Simulation summary

[DFT (r2SCAN)] AuCsSe3 (C2/c): large-polaron binding energy for holes = 12 meV, large-polaron binding energy for electrons = 9 meV
[DFT (r2SCAN)] kesterite SnZnCu2S4: large-polaron binding energy for holes = 13 meV, large-polaron binding energy for electrons = 6 meV
[DFT (r2SCAN)] HfS3 (P21/m): large-polaron binding energy for holes = 25 meV, large-polaron binding energy for electrons = 26 meV
[DFT (r2SCAN)] Zn2SrAs2 (P-3m1): large-polaron binding energy for holes = 13 meV, large-polaron binding energy for electrons = 11 meV
[DFT (r2SCAN)] RuTe2 (Pa-3): large-polaron binding energy for holes = 10 meV, large-polaron binding energy for electrons = 5 meV
[DFT (r2SCAN)] BeGeAsP (I212121): large-polaron binding energy for holes = 5 meV, large-polaron binding energy for electrons = 5 meV